With r2SCAN+rVV10, we obtain for Bi₆YSbS₁₂ (space group P2₁/m) a computed band-gap energy of 1.50 eV.
With HSE06 hybrid DFT, we obtain for GeTaF₉ (space group R3̄) a computed band-gap energy of 7.13 eV.
With r2SCAN meta-GGA, we obtain for the potassium chromium telluride KCr₆Te₈ (space group P3̄) a computed band-gap energy of 0.00 eV.
Calculations on BiAg₂Br₂F₃ (space group P1̄) with HSE06 hybrid DFT yield a computed band-gap energy of 2.95 eV.
With an optimally tuned hybrid with spin-orbit coupling, we obtain for ZnSn3O7 (space group P-1) a computed band-gap energy of 3.60 eV.
With r2SCAN+rVV10, we obtain for PdSiSe₃ (space group C2/m) a computed band-gap energy of 1.13 eV.
Calculations on the calcium magnesium oxide CaMgO₂ (space group R3̄m) with HSE06 hybrid DFT yield a computed band-gap energy of 6.09 eV.
Calculations on the cesium scandium fluoride CsScF₄ (space group Ama2) with HSE06 hybrid DFT yield a computed band-gap energy of 8.92 eV.
Calculations on Y6RuO12 (space group R-3) with r2SCAN meta-GGA yield a computed band-gap energy of 0.08 eV.
Calculations on NaSr2Th2Os6Si6 (space group I4/mmm) with r2SCAN meta-GGA yield a computed band-gap energy of 0.00 eV.
With DFT (PBEsol), we obtain for Y5GaS4 (space group Cmcm) a computed band-gap energy of 0.00 eV.
Calculations on NiAs2O6 (space group P42/mnm) with HSE06 hybrid DFT yield a computed band-gap energy of 2.38 eV.
Calculations on GaCd₃Cu₈GdGe₃Te₄Se₁₂ (space group Cm) with r2SCANh yield a computed band-gap energy of 0.87 eV.
With HSE06 hybrid DFT, we obtain for Si₈C₆O₇ (space group P3̄1m) a computed band-gap energy of 3.13 eV.
With HSE06 hybrid DFT, we obtain for VGd₄O₄Se₄ (space group C2/m) a computed band-gap energy of 1.84 eV.
Calculations on the hafnium aluminum carbide HfAl₄C₄ (space group P3̄m1) with r2SCANh yield a computed band-gap energy of 0.52 eV.
With HSE06 hybrid DFT, we obtain for Hf₄La₃KSb₂Te₂O₂₄ (space group P3̄) a computed band-gap energy of 4.99 eV.
With HSE06 hybrid DFT, we obtain for InSb₃S₆ (space group Cmc2₁) a computed band-gap energy of 2.01 eV.
Calculations on CsBiO₅S (space group P1̄) with evGW0 yield a computed band-gap energy of 6.58 eV.
Calculations on the cesium scandium sulfide CsSc₂S₃ (space group P3̄m1) with r2SCAN+rVV10 yield a computed band-gap energy of 0.00 eV.
With r2SCAN+rVV10, we obtain for Mg3CrGa12As16 (space group I-43m) a computed band-gap energy of 0.00 eV.
Calculations on ZnHfTa2O8 (space group C2/c) with DD-r2SCANH with spin-orbit coupling yield a computed band-gap energy of 6.48 eV.
Calculations on orthorhombic W₃Sc₂O₁₂ with HSE06 hybrid DFT yield a computed band-gap energy of 5.76 eV.
Calculations on the hafnium telluride Hf₁₈Te₁₇ (space group P4mm) with r2SCAN+D3 yield a computed band-gap energy of 0.00 eV.